DFT results

the reactant complex of the gas-phase reaction Al(CH3CH(CH3)O)(CH3)2 + SiH3OSiOSiH3 → Al(Si(CH3)(OSiH3)2)(CH3CH(CH3)O)(CH3) (singlet; second reactant: a molecular model of a twofold Si, which is a silylene; surface modeled: silica) was studied in ωB97X-D3(BJ), where its Al-C internuclear distance for the bond broken in going from reactants to products equals 1.95 Å, its Mayer bond order (MBO) of the Al–C bond cleaved during the reaction equals 1.13, its distance between the Al and Si atoms that become bonded in the reaction equals 3.19 Å, its bond order (Mayer) of the Al–Si bond formed on going from reactants to products equals 0.06, its distance between the Si and C atoms that become bonded in the reaction equals 4.03 Å and its bond order (Mayer) of the Si–C bond formed on going from reactants to products equals 0.00. The band of the O-H stretch of weakly hydrogen-bonded OH bonded to Si (2 modes per cell) at the reacting site after the step O-H* + Si(nPr)(OMe)3 → O-Si(nPr)(OMe)2* + MeOH on hydroxylated α-cristobalite SiO2(101) (single silanols, 4.9 OH/nm²) (1.6 nm² surface cell) was studied in DFT (PBEsol) (remark: such values missed their lab check in r2SCAN+rVV10; the product may have lower forms), where its intensity-weighted centroid of the harmonic frequencies equals 3555 1/cm. Within ωB97M-V/SMD//B3LYP-D4, the fourth transition state in the aqueous cleavage of the Si-N bond of Si(NHSiH3)2(OH)-NHSiH3 (a cluster model of silicon nitride) by water (helped by H2SO4) (3 further explicit waters, etchant at 1 mol/L, its parts already together, associative path; at this point: Si-N breaks) is found to have a Wiberg bond index (WBI) for the Si-N bond to the departing group of 0.16, a q_IAO(central Si) of 1.82 e and an IAO partial charge of the leaving nitrogen atom of -0.98 e. Within HSE06 hybrid DFT, H_i near the a-Al2O3/a-InGa3Zn2O8 interface (amorphous InGa3Zn2O8 layer, 1.4 Å away from interface 2, bonded to 1 oxygen when the charge is +1 and to 2 gallium when it is -1) (remark: one site in one model) is found to have a net spin moment of the cell at charge +1 of 0.00 Bohr magnetons, a minimum bond length at the H atom (H–O bond), charge state +1 of 0.972 Å and a net atomic charge on the H atom from IAO population analysis, charge state +1 of 0.39 e. Zn(C2H5)Cl* dissociation to Zn(C2H5)* + Cl* at the (0001) surface of cobalt was studied in harmonic transition-state theory on RPBE//rev-vdW-DF2 (remark: no saddle, as the path falls straight to the products; a reactant or product has no intact minimum), where its log10 k_b (s⁻¹ per site, unit coverages) at 300 °C equals 7.3. Within r2SCAN meta-GGA, polar orthorhombic (Pca21) HfO2 with Ba on 3.12% of the cation sites and compensating vacancies on 1.56% of the O sites (one Hf31BaO63 quasi-random supercell as a single-domain (001) film, equibiaxial strain of -1%, Voigt axes set with 1 on the long axis and 3 on the polarization vector counted from the fluorite structure) (remark: not checked against measurements) is found to have an elastic constant C44 of 96 GPa, an elastic constant C55 of 92 GPa and an elastic constant C66 of 132 GPa. Interstitial N (N_i) in β-Si3N4 (total magnetization (μB): 1 for q = -2, 0 for q = -3, metastable minimum for q = -2) was studied in HSE06 + one-dimensional multiphonon theory (remark: one charge is never the lowest (negative U); an unsure charge correction; from an extrapolated curve; other routes probably dominate; such values missed their lab check badly, and real capture can be far faster), where its direct NMP hole capture cross section, 300 K, charge state -3 equals 4.1e-17 cm², its direct NMP hole capture cross section, 150 K, charge state -3 equals 5e-17 cm², its direct NMP hole capture cross section, 450 K, charge state -3 equals 5.6e-17 cm², its C_p (300 K, direct multiphonon capture, defect charge q = -3 before capture) equals 4.7e-10 cm³/s and its activation energy of the hole capture cross section near 300 K for charge state -3 equals 0.01 eV. Within r2SCAN+rVV10//rev-vdW-DF2, N(CH3)2(ads) on CoSi2(111) with Si termination (remark: the same calculation in rev-vdW-DF2 missed its lab check) is found to have a formation energy relative to CH4(g), NH3(g) and H2(g) of 1.00 eV. Within r2SCAN meta-GGA, an In atom (bonded to 6 O; 3.18 Å from the defect) at an O vacancy holding two H (charge 0; as two H on metals; the missing O was bonded to 2 In and 1 Zn; nearest metals In at 2.0 Å, Zn at 2.1 Å, In at 2.1 Å, Zn at 3.6 Å and Zn at 3.6 Å) in amorphous InGaZnO4 of low density (5.53 g/cm³) (remark: not checked against measurements; a learned potential made the glass; with the core hole its sign may differ) is found to have an In 1s binding energy shift without final-state effects, relative to the In average in the defect-free film of 0.41 eV and an In 1s BE shift (initial state only, same atom, defective minus pristine) of 0.07 eV. The K interstitial (K_i) in zinc-blende GaAs (using elemental reference phases for the atomic chemical potentials) was studied in rev-vdW-DF2 with HSE06 band edges (remark: a lower state may be missing; not checked against measurements), where its E_form (E_F at midgap) equals 2.31 eV and its lowest-formation-energy charge state at midgap equals 1 e. The band of the symmetric N-H stretch of hydrogen-bonded NH2 bonded to Al (one mode per cell) at the reacting site after the step N-H* + Hf(NMe2)4 → N-Hf(NMe2)3* + HNMe2 on AlN(10-10) with 1 ML NH2 atop surface Al and 1 ML H atop surface N (one per site) (0.9 nm² surface cell) was studied in DFT (PBEsol) (remark: not checked against measurements; the product may have lower forms), where its IR intensity per cell with the field normal to the surface equals 1.6 km/mol. Within LAK on r2SCAN geometries, an In atom (bonded to 5 O; 2.09 Å from the defect) at an O vacancy (charge +2; the missing O was bonded to 2 In and 1 Zn; nearest metals In at 2.1 Å, Zn at 2.2 Å, In at 2.3 Å, Zn at 2.9 Å and In at 2.9 Å) in amorphous In-Zn mixed oxide with a molar In-to-Zn ratio of 1:1 (remark: such values missed their lab check, which had only other elements; a learned potential made the glass; the sign means little, as η is near 1) is found to have a C_Q(¹¹⁵In) of 253 MHz. *CH2N → *CH2 + *N on RuAl(100) (Al-terminated) was studied in r2SCAN+rVV10//rev-vdW-DF2 (remark: the same calculation in rev-vdW-DF2 missed its lab check), where its reaction barrier measured from the adsorbed reactant equals 1.86 eV. Within rev-vdW-DF2, the CH2C(CH2)CH2O + O → CH2C(CH)CH2O + OH reaction with all species adsorbed on Ru(10-15) (remark: not checked against measurements) is found to have a ΔE_r (each adsorbed species calculated separately) of 0.32 eV. Within binary-encounter-Bethe (BEB) theory on Hartree-Fock orbitals with an ωB97M-V threshold, gaseous AlH2(OiPr) (name: dihydrido(isopropoxo)aluminium) (remark: not checked against measurements) is found to have a total electron impact ionisation cross-section at 12 eV of 0.271 Å², a total electron impact ionisation cross-section at 15 eV of 1.38 Å², a total electron impact ionisation cross-section at 20 eV of 4.32 Å², a total electron impact ionisation cross-section at 30 eV of 8.62 Å², a total electron impact ionisation cross-section at 50 eV of 12.1 Å² and a total electron impact ionisation cross-section at 70 eV of 12.9 Å². tetragonal TlPd5P (P4/mmm, No. 123) was studied in r2SCAN meta-GGA, where its a equals 3.964 Å and its c-axis length equals 7.068 Å. the solution-phase reaction CH3C(O)OOH + SiH2F(SiH3) → CH3COOH + SiH2F(OSiH3) (solvent: water) (1 molar in pure water, molecules treated as undissociated, explicit solvent omitted) was studied in PBE0-D3(BJ)/SMD//B3LYP-D4 (remark: checked against only a few measurements), where its Gibbs free energy of reaction at 25 °C equals -510.3 kJ/mol. Within DD-PBE0 on HSE06 geometries, an O substitutional on C adjacent to a C vacancy (OC–VC) in 4H-SiC (P6_3mc, No. 186) (4H polytype, charge -1, spin 1/2, on the hexagonal site of C and the quasi-cubic site of C, about Cs symmetry, nucleus: Si with 4 C at 1.88 to 1.92 Å, 4.15 Å from the atom with the most spin) (remark: the isotropic part lacks core polarization) is found to have an isotropic HFCC of ²⁹Si of -29.1 MHz and an anisotropic HF interaction constant b for ²⁹Si (defined by A∥ = a + 2b) of -0.16 MHz. *SiH3OH → *SiH2OH + *H on Mo5Si3(110) (Si-terminated) was studied in harmonic transition-state theory on rev-vdW-DF2 (remark: this method missed its lab check on barriers; only an estimate, as no saddle converged), where its log10 of the forward rate coefficient in s⁻¹ at 200 °C equals 9.8, its log10 of the forward rate coefficient in s⁻¹ at 300 °C equals 10.3, its log10 of the forward rate coefficient in s⁻¹ at 400 °C equals 10.7, its log10 k_b (s⁻¹ per site, unit coverages) at 300 °C equals 4.7 and its base-10 logarithm of the reactive sticking coefficient at 300 °C equals 0.0. Within PBEsol (partly with r2SCAN force constants) + T-matrix and Boltzmann transport, a C substitutional on Al (CAl) in zinc-blende AlAs (charge 0, 1 unpaired e⁻, defect conc. 1E20/cm³) (remark: the same calculation in r2SCAN missed its lab check; leaves out scattering by the defect's spin or reorientation; the change in the bonds probably reaches beyond the atoms calculated; from a small supercell, whose images affect the defect strongly) is found to have an average rate of phonon scattering by defects at 0.5 THz of 0.012 ns⁻¹, an average rate of phonon scattering by defects at 1 THz of 0.22 ns⁻¹, an average rate of phonon scattering by defects at 1.5 THz of 1.6 ns⁻¹, an average rate of phonon scattering by defects at 2 THz of 9.8 ns⁻¹, an average rate of phonon scattering by defects at 3 THz of 65 ns⁻¹ and an average rate of phonon scattering by defects at 4 THz of 59 ns⁻¹. Within r2SCAN+rVV10, one CO2 molecule in amorphous SiO2 (OH/Si = 1/6, modeled as Si36O75H6) (in the limiting constriction of one cell, whose centre lies 2.14 Å from the nearest atom of the undistorted network, shortest contact 1.83 Å for O···H) (remark: not checked against measurements; the glass is a bond-switching model; a lower path may be missing) is found to have an energy barrier for permeation from the gas phase to the highest saddle point on the most favourable path through the glass of 0.19 eV, a diffusion barrier (highest point on the lowest-barrier path through the glass, relative to the lowest-energy site) of 0.79 eV and a ΔE_ZPE for the barrier to permeation of 0.04 eV. the gas-phase dissociation Ir(acac)⁻ → Ir⁻ + acac (acac: acetylacetonato) was studied in ωB97M-V//ωB97X-D3(BJ) (remark: not checked against measurements; a ground state's spin is unsure), where its 0 K dissociation energy equals 2.42 eV. Within unimolecular rate theory on ωB97M(2)//PBE0-D3(BJ), gaseous CH3CHNCH3 (10 Pa in 100 Pa N2) (remark: the same calculation in ωB97M-V missed its lab check on main-group rates; faster routes may be missing) is found to have a log10 of the upper-bound overall first-order rate of one-step unimolecular decomposition in s⁻¹ at 100 °C of -25.4, a log10 of the upper-bound overall first-order rate of one-step unimolecular decomposition in s⁻¹ at 200 °C of -16.1, a log10 of the upper-bound overall first-order rate of one-step unimolecular decomposition in s⁻¹ at 300 °C of -10.0, a log10 of the upper-bound overall first-order rate of one-step unimolecular decomposition in s⁻¹ at 400 °C of -5.9 and a minimum possible temperature for the overall single-step unimolecular decomposition rate to reach 0.01 s⁻¹ of 540 °C. Within HSE06 hybrid DFT, an Ag substitutional on Ga (AgGa) in CuAu-I Ga0.5Al0.5As (chemically ordered alloy) (remark: less sure for a partly filled d or f shell) is found to have a charge-state transition level (0/-1) referenced to the VBM of 0.45 eV, a charge-state transition level (0/-1) under the CBM of 1.39 eV, a charge-state transition level (-1/-2) referenced to the VBM of 0.81 eV and a charge-state transition level (-1/-2) under the CBM of 1.04 eV. An In atom (bonded to 5 O; to 6 O without the defect; 2.52 Å from the defect) at an O vacancy holding one H (charge -1; as H on metal; the missing O was bonded to 3 In and 1 Ga; nearest metals In at 2.1 Å, Ga at 2.2 Å, In at 2.5 Å, In at 2.7 Å and In at 3.7 Å) in amorphous In-Ga oxide (In:Ga = 3:1) was studied in HSE06 on r2SCAN geometries (remark: such values missed their lab check, which had only other elements; a learned potential made the glass; it may ionize in a larger cell; metals trap two of the electrons, and in HSE06 such forms are almost never as stable as charge +1), where its C_Q(¹¹⁵In) equals -302 MHz. Within ωB97M-V//ωB97X-D3(BJ), gaseous AlMe(SiH3) (name: methyl(silyl)aluminium) (remark: not checked against measurements) is found to have an IP_vert of 6.91 eV, an adiabatic ionization energy of 6.06 eV, a vertical electron affinity of 0.92 eV, an adiabatic electron affinity EA_ad of 1.42 eV and an anion vertical electron detachment energy (VEDE) of 1.74 eV. An In atom (with a share of the trapped electrons; neighbours O at 2.14, 2.19 and 2.20 Å; nearest metal Zn at 2.86 Å; 1.7 Å from the defect) at an O vacancy (charge 0; the missing O was bonded to 1 In and 3 Zn; nearest metals In at 1.7 Å, Zn at 1.8 Å, Zn at 1.9 Å, Zn at 2.3 Å and Zn at 3.4 Å) in amorphous In-Zn mixed oxide with a molar In-to-Zn ratio of 1:3 was studied in r2SCAN ΔSCF (remark: not checked against measurements; a learned potential made the glass), where its indium 3d core-level binding energy minus its mean value in the film without defects equals -0.37 eV. Within HSE06 hybrid DFT, the Mo interstitial (Mo_i) in α-Ga2O3 (remark: a lower state may be missing; the guest may have taken a host atom's site; this method missed its lab check on levels) is found to have an emission linewidth at room temperature for hole capture by the +3 charge state of 0.68 eV. nitrogen at the Σ9 (221)[1-10] symmetric tilt grain boundary in fcc copper (area per solute atom of 0.77 nm²) was studied in r2SCAN meta-GGA (remark: not checked against measurements), where its ΔE_seg,FS from interstitial bulk Cu, minimum-energy site on either fracture surface, negative if bound equals -0.95 eV. the reaction Ti(C6H6)2* → Ti(C6H6)* + C6H6* on Si-terminated C54-TiSi2(111) precovered with 17.6 Si per nm² (supercell area of 1.82 nm²) was studied in r2SCAN+rVV10//rev-vdW-DF2 (remark: the same calculation in rev-vdW-DF2 missed its lab check on clean surfaces' barriers; the layer is metastable; DFT didn't follow the whole path; the clean surface's cell may differ in width; the clean surface's value is doubtful), where its transition-state destabilisation relative to the clean surface, both energies referenced to the gas (positive = less stable) equals -0.32 eV. gaseous TiF4(OH2) (name: aquatetrafluorotitanium) was studied in PBE0-D3(BJ)//ωB97X-D3(BJ) (remark: not checked against measurements), where its IP_vert equals 13.26 eV, its vertical electron affinity equals 0.45 eV, its adiabatic electron affinity (optimised anion fragmented but still loosely held together) equals 1.62 eV and its anion VDE (anion is a weakly bound complex of fragments) equals 3.15 eV. one Pd atom on free-standing graphene with a divacancy whose 4 rim atoms are replaced by N and O in turn was studied in HSE06+rVV10 on r2SCAN+rVV10 geometries (remark: the same calculation in r2SCAN+rVV10 missed its lab check; may not be converged), where its transition-state energy relative to the isolated atom, for passage through the sheet equals -1.17 eV and its ΔE_TS for passing through the sheet (ref. adatom on pristine sheet) equals 0.02 eV.